Simulation summary

CdAlF5 [Immm], in the unit cell of CuAlF5 / HSE06 / calculated electronic band gap: 7.73 eV
AgAu3Al4O8 [Imm2] / HLE17 (remark: doubtful) / hole eff. mass (directional harmonic avg.): 0.812 m₀
Ca2RuIrO6 [C2/m] / PBEsol (remark: doubtful) / average volume per atom: 11.0 A^3/atom
NbRuSi [P-62m] / PET-MAD-S 1.6 (machine-learned potential) (remark: without LO-TO splitting) / highest Γ-point phonon frequency: 427 cm⁻¹